DFT results

monoclinic K4(CO3)2·3H2O (#15) was studied in r2SCAN+rVV10 and r2SCAN, where its centre of the most intense infrared absorption band equals 1372 cm⁻¹, its intensity of the strongest IR band equals 3090 km/mol, its sum of infrared (IR) band intensities equals 17976 km/mol and its ωLO,max equals 3391 cm⁻¹. monoclinic SrSn(PO4)2 (#15) was studied in r²SCAN, where its single-axis rms displacement u_rms (Sr, 0 K) equals 0.043 Å, its single-axis rms displacement u_rms (Sn, 0 K) equals 0.032 Å, its single-axis rms displacement u_rms (P, 0 K) equals 0.040 Å and its single-axis rms displacement u_rms (O, 0 K) equals 0.058 Å. cubic Cr3B7O13Cl (at 300 K) was studied in r2SCAN+U, where its size of cubic forces relative to harmonic forces in per cent for classical thermal motion equals 10, its percentage share of four-phonon interactions in the scattering of heat-conducting phonons equals 15 and its tunnelling contribution as a percentage of thermal conductivity equals 42. Within r²SCAN, triclinic In4Sn3O12 (#1) (at 300 K) is found to have a 50% quantile of the κL-weighted phonon frequency distribution for a 100 nm grain size of 59 cm⁻¹ and a 90% quantile of the κL-weighted phonon frequency distribution for a 100 nm grain size of 207 cm⁻¹. TiNiIr (P63/mmc) was studied in PBEsol + SOC, where its dimensionless electron–phonon coupling (EPC) strength λ equals 0.33, its partial λ of the lowest three phonon branches relative to λ_tot equals 21 %, its critical temperature for superconductivity equals 0.00 K, its Tc^aniso equals 0.00 K, its electronic heat capacity coefficient renormalised by electron-phonon coupling equals 5.9 mJ/(K² mol of formula units) and its N(EF) for both spins equals 0.63 per eV per atom. Within HSE06 + SOC, orthorhombic CuS2F (#20) is found to have an undoped electrical conductivity over relaxation time along the c axis at 300 K of 58 ×10¹⁸ per Ω m s, an undoped electrical conductivity over relaxation time along the c axis at 600 K of 59 ×10¹⁸ per Ω m s and an undoped electrical conductivity over relaxation time along the c axis at 900 K of 60 ×10¹⁸ per Ω m s. tetragonal Mg2CoH5 was studied in r2SCAN + SOC (remark: The undoped crystal's own electrons and holes change the coefficient by 10 μV/K or more up to 10¹⁹ per cm³ at 600 K and up to 10²⁰ at 900 K, and the second set's often at heavier doping and lower temperature too. Those values, of which some even have their sign reversed, hang on the gap, and on giving electrons and holes the same relaxation time. r2SCAN usually makes a gap too narrow. HSE06 gives these bands a gap of 1.32 eV), where its σaa/τ at zero doping and T = 300 K equals 0.0013 ×10¹⁸ per Ω m s, its σaa/τ at zero doping and T = 600 K equals 0.16 ×10¹⁸ per Ω m s, its σaa/τ at zero doping and T = 900 K equals 1.0 ×10¹⁸ per Ω m s, its undoped electrical conductivity over relaxation time along the c axis at 300 K equals 0.0023 ×10¹⁸ per Ω m s, its undoped electrical conductivity over relaxation time along the c axis at 600 K equals 0.26 ×10¹⁸ per Ω m s and its undoped electrical conductivity over relaxation time along the c axis at 900 K equals 1.5 ×10¹⁸ per Ω m s. Within r²SCAN, rhombohedral BaSr2(PO4)2 (#166) is found to have an electronic part of the relative permittivity (εel) of 3.02, a lattice contribution to the permittivity ε_latt of 9.48, an optical index n of 1.74, a double refraction of 0.002, an optical reflectivity at photon energies below Eg of 0.073 and an electronic polarizability of 16.7 Å³ per formula unit. CB electrons in trigonal BaAgAlF6 (#149) was studied in r2SCAN + SOC, where its (S²σ/τ)_max at T = 300 K equals 3.3 ×10¹⁰ W/(m K² s), its (S²σ/τ)_max at T = 600 K equals 9.1 ×10¹⁰ W/(m K² s) and its (S²σ/τ)_max at T = 900 K equals 16 ×10¹⁰ W/(m K² s). Cs3Al2F9 (P63/mmc) was studied in r²SCAN, where its electronic part of the relative permittivity (εel) equals 2.11, its lattice contribution to the permittivity ε_latt equals 4.20, its optical index n equals 1.45, its double refraction equals 0.011, its optical reflectivity at photon energies below Eg equals 0.034 and its electronic polarizability equals 15.8 Å³ per formula unit. Within r2SCAN + SOC, electrons in Cs3PdH5 (P4/mbm) is found to have a Seebeck coefficient (1e+18 cm⁻³ doping, 600 K) of -655 uV/K, a Seebeck coefficient (1e+19 cm⁻³ doping, 600 K) of -457 uV/K, a Seebeck coefficient (1e+20 cm⁻³ doping, 600 K) of -265 uV/K and a Seebeck coefficient (1e+21 cm⁻³ doping, 600 K) of -108 uV/K. PtGeSe (Pca21) was studied in r²SCAN (remark: signs depend on the cell's orientation), where its electronic contribution to the electro-optic coefficient r23 equals -0.18 pm/V, its electronic contribution to the electro-optic coefficient r33 equals -1.23 pm/V, its electronic contribution to the electro-optic coefficient r51 equals 0.39 pm/V, its electronic contribution to the electro-optic coefficient r13 equals 0.39 pm/V and its electronic contribution to the electro-optic coefficient r42 equals -0.18 pm/V. Within PBEsol + SOC, hexagonal BaPtSb (#187) is found to have a temperature coefficient of resistivity at 300 K of 0.34 % per K, a specific electrical resistance at 77 K of 13 μΩ-cm, a resistivity of a 8 nm nanowire along the most favorable of the three axes at 300 K of 50 μΩ-cm, a current-weighted MFP at 300 K of 3.2 nm, a Drude momentum relaxation time at 300 K of 5.0 fs and an electronic part of the thermal conductivity at 300 K derived from the electrical resistivity via the W–F law of 13 W/mK. Within HSE06 + SOC, free holes in tetragonal AgCuCdGeSe4 (#82) is found to have a Seebeck coefficient (1e+18 cm⁻³ doping, 900 K) of 442 uV/K, a Seebeck coefficient (1e+19 cm⁻³ doping, 900 K) of 490 uV/K, a Seebeck coefficient (1e+20 cm⁻³ doping, 900 K) of 302 uV/K and a Seebeck coefficient (1e+21 cm⁻³ doping, 900 K) of 145 uV/K. La2Rh2Ga (Cmce) was studied in r²SCAN, where its superconducting energy gap equals 1.6 meV, its relative spread of the superconducting gap equals 42 %, its superconducting London penetration depth equals 97 nm, its coherence length in the superconducting state equals 17 nm, its electronic heat capacity coefficient renormalised by electron-phonon coupling equals 24 mJ/(K² mol of formula units) and its N(EF) for both spins equals 0.83 per eV per atom. Within r²SCAN, orthorhombic perovskite GdGaO3 (at 600 K) is found to have a size of cubic forces relative to harmonic forces in per cent for classical thermal motion of 20, a percentage share of four-phonon interactions in the scattering of heat-conducting phonons of 10 and a tunnelling contribution as a percentage of thermal conductivity of 20.